| Compound | Symmetry | System | experiment | Theory | Result |
|---|---|---|---|---|---|
| La3Al | Pm-3m | - | - | r²SCAN | K0 39 GPa |
| Pb2AuI7 | P-1 | - | - | r2SCAN+rVV10 | net magnetization 0.00 μ_B/atom |
| Ta4ZnB | P4/nbm | (221) surface | - | r²SCAN | surface energy per unit area 2.95 J/m2 |
| AlTe | I4/mmm | - | - | r2SCAN+rVV10 | heat of formation -0.26 eV per atom |
| YVO4 | I41/amd | - | - | r2SCAN+U | net magnetization 0.00 μ_B/atom |
| chalcopyrite Ga2SbAs | - | - | - | r²SCAN | volumetric mass density 5.44 g/cm3; signed distance to the hull of all other phases (positive above) 17 meV atom⁻¹; energy of cohesion 3.10 eV per atom |
| NiAs-type ScTe | - | (10-11)-oriented surface | - | GGA-PBEsol | surface energy per unit area 0.87 J/m2 |
| RuPt8 | I4/mmm, tetragonal | - | - | r²SCAN | average volume per atom 15.3 Å^3/atom |
| BaAg2In2 | Pnma, orthorhombic | - | - | r²SCAN | computed band gap 0.00 eV |
| BiInS3 | Cmc21, orthorhombic | - | - | r2SCAN+rVV10 | average volume per atom 25.1 Å^3/atom |
| NdSBr | P21/c, monoclinic | - | density 5.1 g/cm³ (monoclinic, X-ray density) | r2SCAN+rVV10 | volumetric mass density 5.05 g/cm3; signed distance to the hull of all other phases (positive above) -4 meV atom⁻¹ |
| K3AsS3 | P213, cubic | - | - | r²SCAN | average volume per atom 29.6 Å^3/atom |
| Cu2CdSiTe4 | Pmn21, orthorhombic | - | - | r2SCAN+rVV10 | heat of formation -0.20 eV per atom |
| FeCo2 | P4/mmm, tetragonal | - | - | r²SCAN | largest atom-resolved magnetic moment 3.02 μ_B; saturation magnetization 2.29 T; abs(P(EF)) 63 %; magnetic energy difference ΔE = E_other − EFM (lowest-energy other order) 278 meV per magnetic atom |
| RbCu4Se3 | P4/mmm, tetragonal | (102)-oriented surface | - | r²SCAN | surface energy per unit area 0.24 J/m2 |
| UCr2Al20 | Fd-3m, cubic | - | - | r²SCAN | √⟨v_F²⟩ 3.09 10⁵ m/s; a-axis plasma energy ħω_p 2.76 eV; ωp,b 2.76 eV; ωp,c 2.76 eV |
| TiNiAs2 | Pnma, orthorhombic | - | - | r2SCAN, at 300 K with vibrations | vibrationally corrected r²SCAN volume at 300 K 15.25 Å^3/atom |
| Ba2LaCu2CoO7 | Pmmm, orthorhombic | - | - | r²SCAN | largest atom-resolved magnetic moment 2.02 μ_B; saturation magnetization 0.00 T; abs(P(EF)) 0.00 %; magnetic energy difference ΔE = E_other − EFM (lowest-energy other order) -8 meV per magnetic atom |
| Th2ScGa2 | P4/mbm | (100) surface | - | r²SCAN | E_vac − EF 3.53 eV |
| ScBe3As3 | R-3, rhombohedral | - | - | r2SCAN+rVV10 | heat of formation -0.61 eV per atom |
| Mg8Zr | I4/mmm | - | - | r2SCAN+rVV10 | net magnetization 0.00 μ_B/atom |
| AgSi15B8P8 | C2 | (11-2) surface | - | r²SCAN | surface energy per unit area 1.48 J/m2 |
| Al5O3N3 | Pmm2, orthorhombic | neutral N-site vacancy (V_N), N-rich conditions | - | r²SCAN | formation enthalpy 5.93 eV |
| Sr2ZnO3 | Cmc21, orthorhombic | - | - | HSE | net magnetization 0.00 μ_B/atom |